Calculated properties

r2SCAN+rVV10 gives SrBeI$_4$ in I4$_1$/a, no. 88 a net spin moment of 0.00 Bohr magnetons per atom.
r2SCAN predicts that La$_2$RuH$_4$ in I4/mmm, no. 139 has a net spin moment of 0.00 Bohr magnetons per atom.
HSE06+D3 gives SbPoI in R3m, no. 160 a net spin moment of 0.00 Bohr magnetons per atom.
r2SCAN+rVV10 gives Tl$_4$OCl$_2$ in I$\bar{4}$2m, no. 121 a net spin moment of 0.00 Bohr magnetons per atom.
r2SCAN predicts that BaAl$_2$Si$_2$ in Cmcm, no. 63 has a net spin moment of 0.00 Bohr magnetons per atom.
PBEsol gives LaBeB$_3$O$_7$ in Pc, no. 7 a net spin moment of 0.00 Bohr magnetons per atom.
r2SCAN+rVV10 gives SrCuTeF in P4/nmm, no. 129 a net spin moment of 0.00 Bohr magnetons per atom.
r2SCAN predicts that SrIn$_2$ in Imma, no. 74 has a net spin moment of 0.00 Bohr magnetons per atom.
r2SCAN gives Na$_3$Al(PO$_4$)$_2$ in C2/c, no. 15 a net spin moment of 0.00 Bohr magnetons per atom.
HSE06 predicts that Rb$_2$LiSc(BO$_3$)$_2$ in P$\bar{3}$m1, no. 164 has a net spin moment of 0.00 Bohr magnetons per atom.
r2SCAN+D4 predicts that Ta$_2$BSe$_2$ in P6$_3$/mmc, no. 194 has a net spin moment of 0.00 Bohr magnetons per atom.
r2SCAN predicts that Mo$_3$BeC$_4$ in R$\bar{3}$m, no. 166 has a net spin moment of 0.00 Bohr magnetons per atom.
r2SCAN predicts that NbPdSi in Pnma, no. 62 has a net spin moment of 0.00 Bohr magnetons per atom.
r2SCAN+rVV10 predicts that NaInH$_4$ in Cmcm, no. 63 has a net spin moment of 0.00 Bohr magnetons per atom.
r2SCAN predicts that Sr4SnW2O12 in R-3 has a net spin moment of 0.00 Bohr magnetons per atom.
r2SCAN predicts that BaPbSn$_2$ in R$\bar{3}$m, no. 166 has a net spin moment of 0.00 Bohr magnetons per atom.
r2SCAN predicts that Tl2PbMo2O8 in R-3m has a net spin moment of 0.00 Bohr magnetons per atom.
r2SCAN gives Hf4PdAg in P4/mmm a net spin moment of 0.00 Bohr magnetons per atom.
r2SCAN gives BeB$_2$S$_4$ in Pc, no. 7 a net spin moment of 0.00 Bohr magnetons per atom.
r2SCAN predicts that TaO(PO$_4$) in P4$_1$, no. 76 has a net spin moment of 0.00 Bohr magnetons per atom.
r2SCAN predicts that HfOF2 in P3121 has a net spin moment of 0.00 Bohr magnetons per atom.
r2SCAN+rVV10 gives CsRbTe in P4/nmm a net spin moment of 0.00 Bohr magnetons per atom.
r2SCAN predicts that CaCO$_3$ in R32, no. 155 has a net spin moment of 0.00 Bohr magnetons per atom.
rev-vdW-DF2 gives CsBiF$_4$ in P2$_1$/c, no. 14 a net spin moment of 0.00 Bohr magnetons per atom.